Computed values

PtMoTi2 [Fm-3m] by SevenNet-l3i5 (machine-learned potential) → lowest optical phonon at the zone centre (negative if imaginary) 109.5 cm⁻¹
ZnCd2BeS4 [R3m], -1.2% strain applied along the [11-20] axis by DFT (PBEsol) → lowest optical phonon at the zone centre (negative if imaginary) 32.91 cm⁻¹, mean electronic relative permittivity 6.110, long-wavelength refractive index (mean over directions) 2.472
Ni2RhAl [P4/mmm] by DFT (PBEsol) → lowest optical phonon at the zone centre (negative if imaginary) 174.8 cm⁻¹
AlYSc2N4 [P4mm], at the lattice parameters of Sc2InAlN4 by DFT (PBEsol) → lowest optical phonon at the zone centre (negative if imaginary) -132.1 cm⁻¹
InSc2N3 [P-3m1] by DFT (PBEsol) → lowest optical phonon at the zone centre (negative if imaginary) 119.8 cm⁻¹, mean lattice thermal conductivity at 300 K 12.41 W/(m K), lattice thermal conductivity across the c axis at 300 K 13.88 W/(m K), lattice thermal conductivity along the c axis at 300 K 9.474 W/(m K), mean lattice thermal conductivity at 300 K with a single isotope of each element 12.42 W/(m K)
L12 Rh3Nb, under biaxial strain of -3% in the (110) plane by DFT (PBEsol) → lowest optical phonon at the zone centre (negative if imaginary) 142.1 cm⁻¹
GaZnY2 [Amm2] by HSE06 hybrid DFT → lowest optical phonon at the zone centre (negative if imaginary) 108.0 cm⁻¹
Sn3Se2Te4 [P-3m1], at the lattice parameters of Zr3Se2Te4 by r2SCAN+D3(BJ) → lowest optical phonon at the zone centre (negative if imaginary) 17.85 cm⁻¹
perovskite TaKO3, sheared by +1.2% between the [001] and [110] axes by PET-OMat-S (machine-learned potential) → lowest optical phonon at the zone centre (negative if imaginary) -33.50 cm⁻¹
Al4In3Sb7 [R3m] by r2SCAN meta-GGA → lowest optical phonon at the zone centre (negative if imaginary) 24.62 cm⁻¹
Zn3Be2S4Se [I-4m2] by r2SCAN meta-GGA → lowest optical phonon at the zone centre (negative if imaginary) 73.97 cm⁻¹, mean lattice thermal conductivity at 300 K 22.68 W/(m K), lattice thermal conductivity across the c axis at 300 K 26.35 W/(m K), mean lattice thermal conductivity at 300 K with a single isotope of each element 24.52 W/(m K)
Mn2FeIn [P4/mmm] by r2SCAN meta-GGA (remark: doubtful: it relaxed to a cell whose proportions differ from the given one's by over 8%) → lowest optical phonon at the zone centre (negative if imaginary) 135.3 cm⁻¹
In4NAs3 [P3m1] by DFT (PBEsol) → lowest optical phonon at the zone centre (negative if imaginary) 31.48 cm⁻¹
Sr4SbTe2Cl [I4/mmm] by r2SCAN meta-GGA → lowest optical phonon at the zone centre (negative if imaginary) 40.05 cm⁻¹, mean electronic relative permittivity 5.518, long-wavelength refractive index (mean over directions) 2.349
SnCuRuMg [F-43m] by HSE06 hybrid DFT → lowest optical phonon at the zone centre (negative if imaginary) 117.3 cm⁻¹
PtLa2S [R-3m], at the lattice parameters of La2PtSe by DFT (PBEsol) → lowest optical phonon at the zone centre (negative if imaginary) 65.93 cm⁻¹
MnFeGa2 [Fm-3m] by r2SCAN meta-GGA → lowest optical phonon at the zone centre (negative if imaginary) 147.6 cm⁻¹
ZnMgSi [F-43m], at the lattice parameters of MgZnGa by GAM → lowest optical phonon at the zone centre (negative if imaginary) 134.8 cm⁻¹
monoclinic Cu2GeS3 [Cc] by MACE-MPA-0 (machine-learned potential) → lowest optical phonon at the zone centre (negative if imaginary) 61.24 cm⁻¹
GaIn6P4As3 [R3m] by DFT (PBEsol) → lowest optical phonon at the zone centre (negative if imaginary) 27.53 cm⁻¹
Ga3Al2N4P [Cm], -1% biaxial strain in the (010) plane by DFT (PBEsol) → lowest optical phonon at the zone centre (negative if imaginary) 99.88 cm⁻¹
Sn2AgPd2 [P-3m1] by HSE06 hybrid DFT → lowest optical phonon at the zone centre (negative if imaginary) 73.95 cm⁻¹
Mg4RbSb3 [P4/mmm], at 2 GPa by PET-MAD-S 1.6+D3(BJ) (machine-learned potential) → lowest optical phonon at the zone centre (negative if imaginary) 65.53 cm⁻¹
rock-salt GaN [Fm-3m], -2% biaxial strain in the (111) plane by HSE06 hybrid DFT → lowest optical phonon at the zone centre (negative if imaginary) 299.6 cm⁻¹
W2V [I4/mmm] by HSE06 hybrid DFT → lowest optical phonon at the zone centre (negative if imaginary) 162.3 cm⁻¹
Mn2OSe [P3m1], at 1 GPa by N12 → lowest optical phonon at the zone centre (negative if imaginary) 149.5 cm⁻¹
InAsSnS [R3m] by PET-OMat-S (machine-learned potential) → lowest optical phonon at the zone centre (negative if imaginary) 54.29 cm⁻¹
Zn2OSe [I-42d] by r2SCAN meta-GGA → lowest optical phonon at the zone centre (negative if imaginary) 86.20 cm⁻¹
Mn3PdB2 [Fmm2] by MACE-MPA-0 (machine-learned potential) → lowest optical phonon at the zone centre (negative if imaginary) -162.3 cm⁻¹
CuBa2O3 [Immm], -1% strain applied along the [001] axis by DFT (PBEsol) → lowest optical phonon at the zone centre (negative if imaginary) 88.79 cm⁻¹
Mg3RbCs2H9 [R-3m] by r2SCAN meta-GGA → lowest optical phonon at the zone centre (negative if imaginary) 56.62 cm⁻¹
SiCl4 [C2/c], at 3 GPa by rVV10 → lowest optical phonon at the zone centre (negative if imaginary) 66.00 cm⁻¹